Calculated properties

- ordered Zn0.25Cd0.75O2 (space group R-3): DFT-r2SCAN reciprocal of the direction-averaged inverse hole effective mass 1.157 m_0